Simulation summary

compound  system  method  remark  result
reaction Al(iPr-amd)(CH3)* → Al(CH3)* + iPr-amd* on Al-terminated θ-CuAl2(001)  iPr-amd: N,N'-diisopropylacetamidinate  optB88-vdW//rev-vdW-DF2  this method puts whole depositions too far uphill  ΔE of reaction with adsorbates at infinite separation 0.05 eV
amorphous Al2O3 with 7.2 OH per 100 Å² of surface  reaction InMe3 → InC2H6* + CH3* (InMe3 = trimethylindium), simulation cell cross-section 1.11 nm²  ωB97M-V//r2SCAN+rVV10  not checked against measurements; one patch of a glass that a learned potential made; the slab has a lower form  annealed-surface reaction energy, separated reactants to adsorbed products -1.54 eV
hydrogenated amorphous silicon, with 10% H (modelled as H12Si108)  reaction Si-Si + HF → Si-F + H-Si of one molecule with one Si-Si bond, at one 2.36 Å bond picked as typical, with the attacked Si bonded to 4 Si, and the leaving Si to 4 Si at angles of 88°, 102° and 111° to the bond  r2SCAN+rVV10  this method missed its lab check on reaction energies; a learned potential made the glass; other bonds change too; some cells of the glass have a lower form  energy of the product minus that of the free molecule plus the empty glass 0.12 eV
the reaction MoCp2Cl2* → MoCpCl2* + (Cp)* on Mo(110)  -  RPBE//rev-vdW-DF2  this method puts whole depositions too far uphill  ΔE of reaction with adsorbates at infinite separation -2.74 eV
RuCl* dissociation to Ru* and Cl* on the Ru(0001) surface  -  RPBE//rev-vdW-DF2  this method puts whole depositions too far uphill  ΔE of reaction with adsorbates at infinite separation 0.21 eV
the reaction Mo(NH3)Br3* → Mo(HBr)(NH2)Br2* on Mo/N-terminated β-Mo2N(001)  -  rev-vdW-DF2  this method puts whole depositions too far uphill  ΔE of reaction with adsorbates at infinite separation 1.14 eV
Si2N2O with an amorphous structure  reaction Si-N + NH3 → Si-NH2 + H-N of one molecule with one Si-N bond, representative scissile bond of 1.72 Å, attacked Si center 4-fold coordinated by N, departing N 3-fold by Si, angled 118° and 128° from that bond  rev-vdW-DF2 on r2SCAN+rVV10 geometries  the same calculation in r2SCAN+rVV10 missed its lab check on reaction energies; a learned potential made the glass; other bonds change too; the attacked bond doesn't fully break  energy of the product minus that of the free molecule plus the empty glass 1.30 eV
dried amorphous SiO2 surface exposing strained Si sites (free OH density 1.4 nm⁻²)  reaction SiH3Cl → SiH3* + Cl* (opening one of the surface's Si-O bonds), simulation cell cross-section 1.45 nm²  ωB97M-V//r2SCAN+rVV10  not checked against measurements; one patch of a glass that a learned potential made; the slab has a lower form  reaction energy from the separated reactants to the adsorbed products -1.41 eV
the reaction CH2CC* → CHCC* + H* on Al/Ni-terminated NiAl(110)  -  RPBE//rev-vdW-DF2  not checked against measurements  ΔE of reaction with adsorbates at infinite separation 0.54 eV
amorphous Si4O5N2  reaction Si-O + NH3 → Si-NH2 + H-O of one molecule with one Si-O bond, at one 1.67 Å bond picked for a low transition state and for a low product, with the attacked Si bonded to 3 O and 1 N, and the leaving O to 2 Si at an angle of 91° to the bond  r2SCAN on r2SCAN+rVV10 geometries  the same calculation in r2SCAN+rVV10 missed its lab check on reaction energies; a learned potential made the glass; other bonds change too  energy of the product minus that of the free molecule plus the empty glass -0.38 eV
β-Si3N4(0001) with 6.0 OH and 6.0 NH per nm²  reaction O-H* + Mo(NtBu)2(NMe2)2 → O-Mo(NtBu)(NHtBu)(NMe2)2* (Mo(NtBu)2(NMe2)2 = bis(tert-butylimido)bis(dimethylamido)molybdenum), 1.50 nm² cell  HSE06-D3(BJ)//r2SCAN+rVV10  not checked against measurements; the slab has a lower form  reaction energy from the separated reactants to the adsorbed products -1.20 eV
the reaction Co(CO)4* → Co(CO)3* + CO* on Co(0001)  -  optB88-vdW//rev-vdW-DF2  this method puts whole depositions too far uphill; a ligand is bound by another atom than usual  ΔE of reaction with adsorbates at infinite separation -0.14 eV